DFT results

CH3COOH adsorbed on clean TiC(100) (adsorbed as the whole molecule, 0.82 per square nanometre) was studied in rev-vdW-DF2, where its closest bonding distance of adsorbate O to surface Ti equals 2.19 angstrom.